DFT results

Ba2Y2O5 [C2/m], Zr on Y's site, in the growth that favours it most | r2SCAN with HSE06 band edges | defect formation energy at the valence band maximum (q = +1): -2.65 eV | defect formation energy at the valence band maximum (q = 0): 1.67 eV
Sr$_2$Cu$_2$CoO$_2$S$_2$ [No. 139] | DFT (r2SCAN) | nearest-neighbour Co–O distance: 1.97 Å | nearest-neighbour Cu–S distance: 2.41 Å | nearest-neighbour Sr–O distance: 2.59 Å
GaS$_{0.364}$Te$_{0.636}$ [No. 194], random mixed crystal | r2SCAN+rVV10 | enthalpy of mixing: 31.9 meV/atom | interaction parameter Ω: 0.276 eV per shared site | calculated density: 4.90 g/cc | volume in excess of the Vegard's law prediction: 2.0 %
Ba3Gd2O7 [I4/mmm], (001) surface, ending in O over Ba | DFT (r2SCAN) | mean of the two principal surface stresses (tension positive): 1.0 N/m